{"compound": "tetragonal MnFeCo3Pt3", "space_group": "P4mm", "method": "MACE-MPA-0 (machine-learned potential)", "remark": "without LO-TO splitting", "ω_max(Γ) [1/cm]": 238}
{"compound": "Co15AgSn4", "space_group": "P4/mmm", "method": "r²SCAN", "remark": "doubtful; without LO-TO splitting", "ω_max(Γ) [1/cm]": 246}
{"compound": "Sc3ZnN", "space_group": "Cmcm", "method": "GGA-PBEsol", "remark": "without LO-TO splitting", "ω_max(Γ) [1/cm]": 450}
{"compound": "trigonal RbTlZn2Sb2", "space_group": "P-3m1", "method": "PET-OMat-S (machine-learned potential)", "remark": "without LO-TO splitting", "ω_max(Γ) [1/cm]": 186}